TiN (space group Fm-3m), cleavage through a sheet of Cl on N sites in the (100) plane, areal density of Cl 2.79 per nm² (1 every 4 planar primitive cells), neutral cell, cut across a 2.12 Å interlayer gap, mixed Ti/N termination on each face by r2SCAN (remark: not checked against measurements) -> change in relaxed work of separation per Cl atom (bulk-to-surface segregation energy, negative if embrittling) -4.50 eV, relative change in relaxed work of separation with respect to the pure crystal -68.0 %, ideal work of separation to form two relaxed surfaces 0.945 J/m^2